Within HSE06, Sc2InTe [R3m, no. 160] (remark: doubtful) is found to have an average v_F of 3.523 10⁵ m/s. MgSnTe2 [R-3m, no. 166] (at 0.5 GPa) was studied in HSE06, where its cell volume per atom equals 29 Å³ per atom. Li5Pd [P-62m, no. 189] was studied in PET-MAD-S 1.6 (machine-learned potential), where its isotropic shear modulus μ (Hill approximation) equals 12.50 GPa, its Young's modulus E in the Hill approximation equals 32.86 GPa, its c11 equals 43.01 GPa, its c12 equals 24.00 GPa, its c13 equals 17.32 GPa and its c33 equals 62.75 GPa. K3HCl2 [P-3m1, no. 164] was studied in PBEsol, where its calculated band gap equals 3.5 eV. Within MGGAC, KNaTeBr6 [P312] (+0.5% uniaxial strain along [11-20]) is found to have a calculated band gap of 3.1 eV. Within r2SCAN, VCo3Al2 [P4/mmm, no. 123] (-2.4% uniaxial strain along [001]) is found to have a cell volume per atom of 12 Å³ per atom. Within PBEsol, TaNbWC2 [P2/m] is found to have a mean bond length at the Nb site for 3-fold coordination of 2.163 angstrom and a mean bond length at the W site for 3-fold coordination of 2.117 angstrom. Within WC, LaScV2O8 [I-4m2, no. 119] is found to have an electron effective mass of 1.15 m_0. Within LDA, MgRh5 [R32, no. 155] is found to have a cell volume per atom of 14 Å³ per atom. Within PBEsol, MgZn5S2Te4 [Cm, no. 8] is found to have an electron effective mass of 0.12 m_0. Within r2SCAN, chalcopyrite CuAlSe2 is found to have an E_f of -0.8 eV per atom. Within r2SCAN, MoIr [P-6m2] (remark: without LO-TO splitting) is found to have an ω_max(Γ) of 192 cm^-1. Within OFR2, Mo4Pt3Ir [Cmm2] is found to have a density of states within about 0.2 eV of the Fermi energy of 0.559 states/eV per atom. Within rev-vdW-DF2, Hf2ZrIn3 [Cmmm, no. 65] (remark: doubtful: it includes the strain energy of another functional's geometry) is found to have an E_f of -0.3 eV per atom. Cd4BeSe2Te3 [Imm2] was studied in r2SCAN0, where its calculated band gap equals 2.4 eV. Within PET-OMat-S (machine-learned potential), TiO2 [C2/m, no. 12] (on the lattice of HfO2) is found to have a softest optical mode frequency at q = 0 (negative if unstable) of -282.0 cm^-1. Within HSE06, Ba3Ca3BiSb2H3 [R32, no. 155] is found to have a cell volume per atom of 29 Å³ per atom. In2GeTe [I-42d] was studied in HSE06, where its unit-cell parameter a equals 6.397 angstrom, its lattice constant c equals 12.83 angstrom, its ρ equals 5.441 g/cm^3, its average nearest-neighbour interatomic distance equals 2.702 angstrom and its mean bond length at the Te site for 4-fold coordination equals 2.940 angstrom. Within r2SCAN, CaYRu2Si2 [P4mm, no. 99] is found to have an ab-plane electron-phonon resistivity at 300 K of 36.21 micro-ohm cm, a phonon contribution to the c-axis resistivity at 300 K of 71.43 micro-ohm cm, an electron-phonon coupling constant λ of 0.299 and an electron mean free path (EMFP) at 300 K of 5.207 nm. TaWNi [Ima2, no. 46] was studied in MS-PBEl, where its cell volume per atom equals 15 Å³ per atom. SrGaSi [Pmmm] was studied in rVV10 (remark: doubtful: it includes the strain energy of another functional's geometry), where its E_f equals -0.4 eV per atom. SnGe4C [Imm2, no. 44] (at 3 GPa) was studied in SevenNet-l3i5 (machine-learned potential), where its cell volume per atom equals 20 Å³ per atom. Ga7P2As5 [R3m, no. 160] was studied in PBEsol, where its c13 equals 34.54 GPa, its c33 equals 151.8 GPa, its c44 equals 40.61 GPa, its VRH Poisson's ratio equals 0.242, its empirically estimated Vickers hardness equals 6.921 GPa and its longitudinal sound velocity v_l (polycrystalline) equals 5.183 km s⁻¹. Within HSE06, Hf4SnC2Se [P-6m2] is found to have a density of states within about 0.2 eV of the Fermi energy of 0.266 states/eV per atom.